Calculated properties

1. wurtzite AlN doped with 33.3% Y on the cation sites, (0001) thin film under 0% biaxial strain, one quasirandom Al32Y16N48 supercell: r2SCAN meta-GGA (remark: not checked against measurements) static permittivity perpendicular to c (at fixed strain) 10.40, static permittivity along c (at fixed strain) 13.89
2. clean GaN(000-1)-2×2 with Ga adatoms, reaction HCl(g) → Cl* + H* (dissociative adsorption; Cl goes to the Ga adatom and H to the N rest atom) at an adatom and the nearest rest atom (bare Ga and bare N), 1.05 nm² cell: RPBE//r2SCAN+rVV10 (remark: not checked against measurements) reaction energy (from the separated reactants to the product) -3.42 eV
3. wurtzite CdS, silicon interstitial: G0W0@r2SCAN + r2SCAN+rVV10 relaxation energies (remark: a lower state may be missing; the guest may have taken a host atom's site; an unsure finite-size correction; not converged with the cell's size; not checked against measurements) transition level above valence band (+4/+2) 0.94 eV
4. a-GaZnO (Ga:Zn = 1:5), Zn atom (bonded to 4 O; 3.60 Å from the defect) at an O vacancy (charge 0; the missing O was bonded to 4 Zn; nearest metals Zn at 1.5 Å, Zn at 1.6 Å, Zn at 2.3 Å, Zn at 2.4 Å and Zn at 3.6 Å): r2SCAN meta-GGA (remark: not checked against measurements; a learned potential made the glass; with the core hole its sign may differ) initial-state Zn 1s binding-energy shift (relative to its element's mean in the defect-free film) -0.50 eV, initial-state Zn 1s binding-energy shift (relative to the same atom without the defect) 0.02 eV
5. a-InGaO (In:Ga = 1:2), O atom (bonded to 1 In and 2 Ga at 1.86 to 2.16 Å), undefected host, quenched structure no. 1: LAK on r2SCAN geometries (remark: such values missed their lab check; a learned potential made the glass) quadrupole coupling C_Q of ¹⁷O 4.89 MHz
6. Si(100)(2×1) with 0.5 ML OH and 0.5 ML H paired on each dimer, with OH confined to one side of the row, F atom (in F4S, which has no bond to the surface; bonded to S; one of 2 alike) of reacted SF6 (split into F4S (with no bond to the surface) and 2 × F (on Si)), at a coverage of 0.85/nm²: HSE06 ΔSCF on r2SCAN+rVV10 geometries (remark: not checked against measurements; other products may be lower; less sure, as electrons probably drifted into a level that the hole pulls down) core-level F 1s binding-energy shift (relative to F bonded to S in gaseous SF6) -2.14 eV
7. Ca-substituted polar orthorhombic Hf0.5Zr0.5O2 with Ca on 6.25% of cation sites and 3.12% of the O sites vacant to compensate it, single-domain (111) epitaxial film at 0% in-plane biaxial strain, single Hf15Zr15Ca2O62 SQS, 1 ∥ long axis, 3 ∥ polarization defined relative to the fluorite phase: DFT-LDA (remark: not checked against measurements) elastic constant C44 82 GPa, elastic constant C55 78 GPa, elastic constant C66 110 GPa
8. adsorbed aluminum cluster of 3 atoms on clean InP(110), unreacted adsorbed state: DFT (PBEsol) (remark: the same calculation in r2SCAN+rVV10 missed its lab check; may include a change of the surface itself; the flat form isn't level) energy of the heaped or upright form less the flat-lying form 0.89 eV
9. amorphous WO3 with 4.1 OH per nm² (a model of tungsten's native oxide), carrying the product of Mo(CO)6 → Mo(CO)5* + CO, H2 adsorbed, 1.46 nm² periodic slab model: r2SCAN+rVV10 (remark: one patch of a glass that a learned potential made; the precursor's own reaction is doubtful) shortest distance from the molecule's H to the surface's H 2.43 Å, net Bader charge of the adsorbed molecule 0.01 e
10. loss of one H atom from adsorbed AlH(CH3)Cl to the Al/Ir-terminated IrAl(110) surface, leaving Al(CH3)Cl* and H*: RPBE//rev-vdW-DF2 (remark: this method puts whole depositions too far uphill; a bond is so stretched that an adsorbate may be little more than its pieces) reaction energy (each species adsorbed separately) 0.05 eV
11. bare (010) surface of NiSi (space group Pnma, b < a and b < c), Br atom (bonded to H, and to Ni of the surface) of intact adsorbed HBr, at a coverage of 0.89/nm²: r2SCAN on r2SCAN+rVV10 geometries (remark: the thin slab distorts; the surface is metastable, as it has a lower form; at best metastable, as a reacted form is lower) Bader charge of Br (ground state) -0.11 e, Bader charge of Br (with the core hole, counting its charge) 0.24 e, adsorbate's gain of Bader electrons with the core hole (which overstates the charge transfer) 0.64
12. V_O with SH added, near the amorphous Al2O3/amorphous InGaZnO4 interface, depth in a-InGaZnO4 = 0.2 Å, relative to interface 1: r2SCAN meta-GGA (remark: one site in one model; the passivant doesn't stay bonded at the defect; this method missed its lab check) O-H bond length (charge state +3) 0.996 Å, harmonic O-H stretch wavenumber (charge state +3) 3091 cm-1, anharmonic O-H stretch wavenumber (charge state +3) 2707 cm-1, harmonic O-D stretch wavenumber (charge state +3) 2251 cm-1, anharmonic O-D stretch wavenumber (charge state +3) 2052 cm-1